HSE06 on r2SCAN+rVV10 geometries predicts that Si-substituted Hf₀.₇₅Zr₀.₂₅O₂ (monoclinic, P21/c) with a Si cation fraction of 6.25% (unstressed, disorder represented by a single Hf₂₃Zr₇Si₂O₆₄ quasirandom cell) (remark: not checked against measurements) has a highest occupied energy level vs. that of the polar Pca2_1 polymorph, aligned on the anions of 0.01 eV and a ΔE_CBM vs polar Pca21 phase (anion alignment) of -0.16 eV.

HSE06 on r2SCAN+rVV10 geometries gives antipolar orthorhombic (Pbca) HfO2 with Ba on 3.12% of the cation sites and Nb on 6.25% of the cation sites (stress-free, one quasi-random Hf29Nb2BaO64 cell) (remark: not checked against measurements) a highest occupied energy level vs. that of the polar Pca2_1 polymorph, aligned on the anions of 0.08 eV and a ΔE_CBM vs polar Pca21 phase (anion alignment) of 0.04 eV.